| Formula | Symmetry | System | Theory | Remark | Computed direct band gap [eV] |
|---|---|---|---|---|---|
| ordered Rb<sub>0.5</sub>K<sub>0.5</sub>SbF<sub>4</sub> | C2, No. 5 | - | HISS+SOC | - | 6.325 |
| CaRaSe2 | R-3m | lattice parameters set to RaPbSe2 values | vdW-DF-cx | - | 2.356 |
| BeCd<sub>4</sub>S<sub>4</sub>Se | R3m, No. 160 | - | r2SCAN0+SOC | - | 2.710 |
| barium fluorogermanate | R-3m, No. 166 | at the lattice parameters of BaSiF<sub>6</sub> | PBEsol+D3 | - | 5.978 |
| ordered Sc<sub>0.5</sub>In<sub>0.25</sub>Ga<sub>0.25</sub>N | P4mm, No. 99 | - | ωB97X | - | 6.416 |
| AlLiSiO<sub>4</sub> | I-4, No. 82 | - | DFT (r2SCAN) | - | 6.487 |
| ordered Mg<sub>0.5</sub>Zn<sub>0.5</sub>BeS<sub>2</sub> | P-42m, No. 111 | - | rSCAN | - | 3.670 |
| HgRbF | P4/nmm, No. 129 | - | hybrid DFT (HSE06) | doubtful: it relaxed to a cell whose proportions differ from the given one's by over 8% | 2.950 |
| InHg<sub>2</sub>CuSe<sub>4</sub> | Cm, No. 8 | - | hybrid DFT (HSE06) | - | 0.298 |
| ordered Zn<sub>0.4</sub>Cd<sub>0.6</sub>S<sub>0.2</sub>Se<sub>0.8</sub> | Imm2, No. 44 | +1.5% equibiaxial strain in (001) | AK13 | - | 2.241 |
| B8P5Sb3 | Pm | - | hybrid DFT (HSE06) | - | 0.843 |
| PbSrS<sub>2</sub>O<sub>8</sub> | P-3m1, No. 164 | at the lattice parameters of SrCaS<sub>2</sub>O<sub>8</sub> | RS-DDH | - | 7.409 |